First-principles data

* Al(CH3)2 adsorbed on Al-terminated θ-CuAl2(001) precovered with 2.2 hfac per nm², 1.83 nm² cell, hfac: hexafluoroacetylacetonate: rev-vdW-DF2 (remark: the layer rearranges into a lower form than its reference; the layer has a lower arrangement that the search missed; the search may have missed a lower arrangement of the layer) shortest Al–Cu bond length between adsorbate and surface 2.52 angstrom, shortest Al(adsorbate)–Al(surface) bond length 2.62 angstrom, shortest C–Al bond length between adsorbate and surface 2.19 angstrom, longest Al-C bond length in the adsorbate 2.10 angstrom, longest C-H bond length in the adsorbate 1.11 angstrom